We ran DFT-r2SCAN on Y₆RuS₄ (Cmcm, orthorhombic) and found that its optical dielectric constant (real part, 633 nm) is -1.4 and its ε″(633 nm) is 9.0. When YHfCu₂Ga₂ (P-6m2, hexagonal) is calculated with DFT-r2SCAN, the optical dielectric constant (real part, 633 nm) is -1.7 and the ε″(633 nm) is 15. We ran DFT-r2SCAN on YScMg₂Pd₄ (R-3m, rhombohedral) and found that its optical dielectric constant (real part, 633 nm) is -3.2 and its ε″(633 nm) is 6.1. We ran DFT-r2SCAN on TaFePt₂ (P4/mmm, tetragonal) and found that its optical dielectric constant (real part, 633 nm) is 1.8 and its ε″(633 nm) is 28. We ran DFT-r2SCAN on TiNbB4 (P6/mmm) and found that its optical dielectric constant (real part, 633 nm) is -5.6 and its ε″(633 nm) is 16. When MgRu₃Si₂ (P4/mmm, tetragonal) is calculated with DFT-r2SCAN, the optical dielectric constant (real part, 633 nm) is 3.0 and the ε″(633 nm) is 8.0. We ran DFT-r2SCAN on ErPtZn (Pnma, orthorhombic) and found that its optical dielectric constant (real part, 633 nm) is -5.2 and its ε″(633 nm) is 13. We ran DFT-r2SCAN on BaSr2Pt2 (P4/mbm) and found that its optical dielectric constant (real part, 633 nm) is 1.5 and its ε″(633 nm) is 13. When Ba2Pd6CuP (R-3m) is calculated with DFT-r2SCAN, the optical dielectric constant (real part, 633 nm) is 1.3 and the ε″(633 nm) is 12. When Zn₇Ga (I4/mmm, tetragonal) is calculated with DFT-r2SCAN, the optical dielectric constant (real part, 633 nm) is -35 and the ε″(633 nm) is 6.3. When Nb₄Ru₄Ir₅ (I4/m, tetragonal) is calculated with DFT-r2SCAN, the optical dielectric constant (real part, 633 nm) is 5.4 and the ε″(633 nm) is 42. We ran r²SCAN+rVV10 on SrTa₃Se₆ (P6₃/mcm, hexagonal) and found that its optical dielectric constant (real part, 633 nm) is 13 and its ε″(633 nm) is 4.8.